Calculated properties

With r2SCAN+rVV10, we obtain for the etch step (*Si)2(*SiH)SiH + H2O(g) → (*Si)2(*SiH)Si(OH) + H2(g) (H2O replacing H) on silicon (100)-(2×1) with a single hydrogen on each dimer atom (simulation cell with a 1.18 nm² cross-section parallel to the surface) a length of the new Si-O bond in the product of 1.66 Å.

With r2SCAN+rVV10, we obtain for the reaction O-H* + SiMe3(NMe2) → O-SiMe3* + HNMe2 (first ligand exchange) on hydroxyl-terminated hexagonal La2O3(0001) with a surface OH density of 10.0 nm⁻² (cell cross-section 1.20 nm² parallel to the surface) a length of the new Si-O bond in the product of 1.62 Å.

With r2SCAN+rVV10, we obtain for the reaction O-SiCl3* + H2O → O-SiCl2(OH)* + HCl (co-reactant's ligand exchange; following O-H* + SiCl4 → O-SiCl3* + HCl; the grafted Si is bonded to one O of the surface) on amorphous SiO2 with 4.1 OH/nm² (cell cross-section 1.45 nm² parallel to the surface) (remark: one patch of a glass that a learned potential made) a length of the new Si-O bond in the product of 1.62 Å and a length of the new H-O bond in the product of 0.97 Å.

With r2SCAN+rVV10, we obtain for the etch step (*N)2Si(OH)2 + H2O(g) → (*N)Si(OH)3 + *NH (H2O breaking the Si-N back bond, with a neighbouring group of the surface as the proton's relay; once the site has reacted with 1 H2O; the site also has a dative bond to *NH2) on β-Si3N4(0001) slab capped with 6.0 NH2/nm² and 6.0 NH/nm² (computational cell spanning 1.50 nm² in the surface plane) (remark: other bonds change too) a length of the new Si-O bond in the product of 1.66 Å, a length of the new N-H bond in the product (shorter of two) of 1.02 Å and a length of the new N-H bond in the product (longer of two) of 1.02 Å.

With r2SCAN+rVV10, we obtain for the reaction SiMe3(NHSiMe3) → SiMe3* + NHSiMe3* (SiMe3(NHSiMe3) = hexamethyldisilazane) on amorphous HfO2 with 6.7 OH/nm² (cell footprint 1.19 nm²) (remark: a product has no bond to the surface, and might desorb; one patch of a glass that a learned potential made) a length of the new Si-O bond in the product of 1.67 Å and a length of the new N-Hf bond in the product of 2.08 Å.

Calculations on the reaction SiMe2(tBu)(NMe2) → SiMe2(tBu)* + NMe2* (SiMe2(tBu)(NMe2) = (tert-butyl)(dimethylamino)dimethylsilane) on amorphous Al2O3 with 7.2 OH per nm² (1.11 nm² cell) with r2SCAN+rVV10 (remark: one patch of a glass that a learned potential made; other bonds change too; the slab has a lower form) yield a length of the new Si-O bond in the product of 1.64 Å and a length of the new N-Al bond in the product of 1.85 Å.

Calculations on the reaction O-H* + SiH3Cl → O-SiH3* + HCl on amorphous Si2N2O functionalized with NH2 at 1.7/nm², OH at 3.4/nm² and NH at 3.4/nm² (cell footprint 1.18 nm²) with r2SCAN+rVV10 (remark: its edge-sharing tetrahedra may be unusually reactive; one patch of a glass that a learned potential made; the slab has a lower form) yield a length of the new Si-O bond in the product of 1.62 Å.

With r2SCAN+rVV10, we obtain for the reaction O-Si(OEt)3* + H2O → O-Si(OH)(OEt)2* + EtOH (co-reactant's ligand exchange; following O-H* + Si(OEt)4 → O-Si(OEt)3* + EtOH; the grafted Si is bonded to one O of the surface) on amorphous InGaZnO4 with 6.9 OH/nm² (cell cross-section 1.16 nm² parallel to the surface) (remark: one patch of a glass that a learned potential made) a length of the new Si-O bond in the product of 1.63 Å and a length of the new H-O bond in the product of 0.97 Å.